First-principles data

WAlN2 [Pmm2] by RPBE -> mean density of states in a window of roughly ±0.2 eV centred on E_F 0.241 states/eV per atom, Fermi-surface average of v_F 5.233 10⁵ m/s
NaCoCl3 [Cmcm], -0.8% biaxial strain in the (001) plane by PBEsol -> total magnetic moment per atom 0.60 μB per atom